HSE06 run on ordered Zn0.25Hg0.75Se in #215 (remark: doubtful: it includes the strain energy of another functional's geometry) finished: energy relative to the composition-weighted average of ZnSe and HgSe in their F-43m forms = 14.88 meV/atom